compound & symmetry & system & functional & result \\
\hline
Ir1 O8 Ru3 & Cmmm & +2% biaxial strain in the (010) plane, other dimensions held & MACE-MPA-0 (machine-learned potential) & E$_{strained}$ − E$_{unstrained}$ 16.18 meV/atom; half-trace of the in-plane stress tensor (compression negative) 11.42 GPa \\
Hg5S3Se2 & R3m & - & r2SCAN & average volume per atom 27.6 Å³ per atom \\